1. rock-salt MgTe: hybrid DFT (HSE06) cell length a 5.929 Å, mass density 4.840 g/cm³, avg. NN distance rNN 2.965 Å, mean Te–neighbor distance (6 nearest neighbors) 2.965 Å [observed: MgTe (wurtzite, P63mc): density = 3.85 g/cm³]
2. Zn₂In₃ (P4/mbm, #127), (100) slab, 10.8 Å thin film: DFT (PBEsol) (remark: doubtful) electronic density of states near the Fermi level (within about 0.2 eV) 0.450 states/eV per atom
3. TiTaPtAl₃ (Amm2, #38), Ni substitutional on Pt (NiPt), 1 out of 6: MACE-MPA-0 (machine-learned potential) substitution energy E_sub 1.07 eV
4. SrMgAg₂Zn₂ (P3̄m1, #164), (112̄0) slab, 9.0 Å thin film: hybrid DFT (HSE06) (remark: doubtful) electronic density of states near the Fermi level (within about 0.2 eV) 0.337 states/eV per atom
5. Ru₂Co₃Ni₂ (R3m, #160): PET-OMat-S (machine-learned potential) frequency of the lowest Γ-point optical mode (negative values denote imaginary frequencies) 60.74 cm^-1
6. PbSn₂S₃ (P1̄, #2), neutral Sn vacancy (VSn) (site 1 of 2), 36-atom host supercell: vdW-DF-C09 calculated largest energy gap near the Fermi level 1.084 eV, calculated highest occupied to lowest unoccupied eigenvalue gap 0.000 eV
7. NpOSe (P4/nmm), (100) surface, 9.5 Å film: DFT (PBEsol) (remark: doubtful) electronic density of states near the Fermi level (within about 0.2 eV) 1.994 states/eV per atom, spin polarisation near the Fermi level 100 %
8. Sc₅Co₂Au (Fmmm, #69), Ni substitutional on Au (NiAu), 1 out of 4: DFT (PBEsol) substitution energy E_sub 1.13 eV
9. ScNi₂Pt₂Au (Imm2, #44): DFT (r2SCAN) cell volume per atom 14.9 Å³/atom
10. alpha-TeO₂, (101) slab, 8.1 Å thin film: TM (remark: doubtful: it includes the strain energy of another functional's geometry) surface energy 0.45 J m⁻²
11. CrB-type YGe (Cmcm, #63): MACE-MPA-0 (machine-learned potential) cell volume per atom 23.0 Å³/atom
12. HfNiAuAl (P-3m1), neutral Hf vacancy, 32-atom cell: DFT (PBEsol) electronic density of states near the Fermi level (within about 0.4 eV) 0.461 states/eV per atom
13. δ-Pd2Al3 (P-3m1), Ge substituting for Pd, 5.56% Ge: r2SCAN+D3(BJ)-ATM electronic density of states near the Fermi level (within about 0.4 eV) 0.202 states/eV per atom
14. Nb₂IrAl₃, (101̄0) thin film, ~9 Å thick, indexed on the ordered crystal's axes, outermost Al replaced by Co: DFT (PBEsol) net magnetization 0.12 μB per atom
15. TiCr₃Te₈ (R3̄m, #166), free-standing 2D crystal, 1L nanosheet: r2SCAN+rVV10 avg. NN distance rNN 2.718 Å, thickness t measured between outermost atomic centres 3.427 Å, cell length a 7.379 Å
16. HfAuN (R3̄m, #166), (101̄1) slab, 12.1 Å thin film: HISS (remark: doubtful: it includes the strain energy of another functional's geometry) surface energy 1.28 J m⁻²